Calculated properties

| Crystal | System | Functional | Remark | Lowest-lying phonon scattering resonance frequency, phase-shift derived, sharp or broad [THz] |
|---|---|---|---|---|
| zincblende zinc monoselenide | Zn vacancy, in the q = -2 charge state | HSE06 (partly with r2SCAN force constants) + T-matrix | not checked against measurements; the defect's scattering is probably a little low; a charged defect's resonance can depend on the cell's size; a lower structure may have been missed; this charge state may not be the stable one | 2.9 |